First-principles data

r²SCAN+rVV10 predicts that SnPaSe3 (P21/m) has an energy above hull (E_hull) of 83 meV/atom, a cohesive energy of 4.78 eV atom⁻¹, a ρ_calc of 5.95 g cm⁻³ and a formation energy with SOC of -1.086 eV atom⁻¹. DFT-r2SCAN gives Mg2NCl (R-3m) an in-plane (ab) hole effective mass of 1.2 m0. r²SCAN+U predicts that EuCu(SeO3)2 (C2/c) has a number of electrons in occupied 4p states per Se atom of 2.1, a band center ε_4p − EF of occupied Se states of -6.91 eV, a number of electrons in occupied 2p states per O atom of 4.7 and a band center ε_2p − EF of occupied O states of -4.73 eV. DFT-r2SCAN gives FeCo2Ir (Fm-3m) an average Bader volume of Fe of 10.5 Å3, an average Bader volume of Co of 10.5 Å3 and an average Bader volume of Ir of 18.0 Å3. r²SCAN+U predicts that Li2MnHP2O8 (P21) has a formation enthalpy of -2.3 eV atom⁻¹. DFT-r2SCAN gives Ga2IrRhSr (P4/nmm) a formation enthalpy of -0.7 eV atom⁻¹. DFT-r2SCAN predicts that InPt2Mg3Ca2 (Cm) has a bulk modulus B0 of 57 GPa. r²SCAN with spin–orbit coupling gives Cs4B9S9 (P-1) an Eg (r2SCAN+SOC) of 3.46 eV. DFT-r2SCAN gives K2LiTaO4 (I-4) an average Bader volume of K of 19.6 Å3, an average Bader volume of Li of 3.2 Å3, an average Bader volume of Ta of 11.9 Å3 and an average Bader volume of O of 19.0 Å3. r²SCAN+rVV10 gives Pu2ScK3S6 (C2/m) a largest local spin moment inside an integration sphere of 4.71 Bohr magnetons. r²SCAN+U predicts that Pu2LiCs3Cl9 (P-3m1) has a calculated band-gap energy (incl. SOC) of 0.00 eV. DFT-r2SCAN gives BiIn3Hf12 (P4/mmm) an avg. Bader charge (Hf) of 0.44 e, an avg. Bader charge (In) of -1.29 e and an avg. Bader charge (Bi) of -1.42 e. DFT-HSE06 predicts that VCa2O3 (Immm) has a calculated min. direct gap of 3.72 eV. r²SCAN+rVV10 gives C4H12Cl2PdS2 (P21/c) a calculated min. direct gap of 2.38 eV. DFT-r2SCAN gives GaMn4Ti (C2/m) an avg. Bader charge (Ti) of 1.08 e, an avg. Bader charge (Mn) of -0.08 e and an avg. Bader charge (Ga) of -0.74 e. r²SCAN+rVV10 gives Lu3SCl7 (P3m1) an average Bader volume of Lu of 13.4 Å3, an average Bader volume of S of 32.3 Å3 and an average Bader volume of Cl of 32.0 Å3. DFT-r2SCAN gives FePd6Te (P4/mmm) a bulk modulus B0 of 159 GPa. DFT-r2SCAN predicts that Ti4C2SbAs (P-6m2) has a plasma energy of 3.77 eV, a vF,rms of 3.68 ×10⁵ m/s, a bulk resistivity × electron mean free path of 13.5 ×10⁻¹⁶ Ω m², a minimum unscreened plasma frequency of 2.62 eV, a max. plasma freq. of 4.23 eV and a ρλ along the most favorable axis of 10.8 ×10⁻¹⁶ Ω m². DFT-r2SCAN gives Cu3PO4 (P-3m1) a band gap pressure coefficient of -37.3 meV/GPa, a calculated derivative of the band gap with respect to ln V of 2.09 eV, a calculated direct band gap deformation potential ∂Eg,dir/∂ln V of 1.59 eV and an incompressibility K of 56.2 GPa. r²SCAN+rVV10 gives PaTlRb2I8 (P-1) an average Bader volume of Rb of 29.6 Å3, an average Bader volume of Tl of 35.8 Å3, an average Bader volume of Pa of 20.9 Å3 and an average Bader volume of I of 52.5 Å3. DFT-r2SCAN gives Tb4N2Se3 (C2/m) an electron band mass of 0.88 m0. DFT-r2SCAN predicts that Ni5SrP2 (Immm) has a plasma energy of 3.05 eV, a vF,rms of 2.71 ×10⁵ m/s, a bulk resistivity × electron mean free path of 16.4 ×10⁻¹⁶ Ω m², a minimum unscreened plasma frequency of 2.65 eV, a max. plasma freq. of 3.44 eV and a ρλ along the most favorable axis of 12.6 ×10⁻¹⁶ Ω m². DFT-r2SCAN predicts that RuNdSi3 (I4mm) has a volume of 18 A^3/atom. DFT-r2SCAN predicts that PaNiLiS3 (P21/m) has an occupied S 3p band centre relative to the VBM of -4.09 eV. r²SCAN+rVV10 gives PbIBr (Pnma) a bulk modulus B0 of 19 GPa. DFT-r2SCAN gives Zn2Ir4TiGe (P4/mmm) an average Bader volume of Ti of 8.5 Å3, an average Bader volume of Ir of 18.1 Å3, an average Bader volume of Zn of 9.6 Å3 and an average Bader volume of Ge of 11.0 Å3. DFT-HSE06 predicts that Al2Se5 (I4/m) has a calculated band-gap energy of 2.4 eV. DFT-r2SCAN gives AuSb (Fm-3m) an Au–Sb nearest-neighbor distance of 2.85 Å. DFT-r2SCAN gives ordered Cd0.25Zn0.75O (Pmn21) a number of electrons in occupied 4d states per Cd atom of 9.9, an occupied Cd 4d band centre relative to the VBM of -6.96 eV, a number of electrons in occupied 3d states per Zn atom of 9.9, an occupied Zn 3d band centre relative to the VBM of -4.55 eV, a number of electrons in occupied 2p states per O atom of 5.4 and an occupied O 2p band centre relative to the VBM of -2.84 eV. DFT-r2SCAN predicts that MgRu2Sb (Fm-3m) has a DOS(EF) of 0.35 per eV per atom. r²SCAN+rVV10 predicts that AuBa3O (C2/m) has a colour parameter L* of 71, an a* value of -5, a color parameter b* of 20 and a CIELAB chroma C* of 21. DFT-r2SCAN gives NiZr3Sc3Te2 (P-62m) a colour parameter L* of 73, an a* value of 6, a color parameter b* of 1 and a CIELAB chroma C* of 6.